First-principles data

[DFT-HSE06] Fr2RaNb2O7 (C2/m, No. 12): computed bandgap energy = 3.76 eV
[DFT-r2SCAN] Sr2Pd5Ag5 (Pmmm, No. 47): real permittivity ε′ at 633 nm = -4.1, ε2 at 633 nm = 17
[r2SCAN + SOC] Sr2PaNpO8 (P2/m): valence-band spin splitting = 0.00 meV, linear-in-k valence-band spin-splitting parameter = 0.00 eV Å, conduction-electron spin splitting = 0.00 meV, spin-splitting coefficient α for conduction electrons = 0.00 eV Å
[r2SCAN shifted to the HSE06 gap] Na2AgPbF8 (Cmmm, No. 65): long-wavelength refractive index = 1.54, optical permittivity ε_opt = 2.38, real refractive index (589 nm) = 1.58, Δn (long-wavelength limit) = 0.165, birefringence value (Δn) at λ = 589 nm = 0.218, Abbe's number = 13
[r2SCAN+U+rVV10 shifted to the HSE06 gap] TlMoCl6 (R-3m, No. 166): long-wavelength refractive index = 2.42, optical permittivity ε_opt = 5.84, real refractive index (589 nm) = 2.76, Δn (long-wavelength limit) = 0.011, birefringence value (Δn) at λ = 589 nm = 0.342, threshold energy for direct absorption of 1 per micrometer = 1.17 eV
[r2SCAN+rVV10] C15H11NO4 (P-1, No. 2): energy above the hull (EAH) = 225 meV/atom, cohesive energy per atom = 5.32 eV/atom, density ρ = 1.58 g/cc
[r2SCAN+rVV10] AgAuTeSe3 (P21/m): shortest Se–Se distance = 2.42 Å, nearest-neighbour Au–Se distance = 2.51 Å, nearest-neighbour Ag–Se distance = 2.56 Å, nearest-neighbour Au–Te distance = 2.66 Å
[DFT-r2SCAN] SrNpVO6 (P312, No. 149): magnetization M = 0.22 μB/atom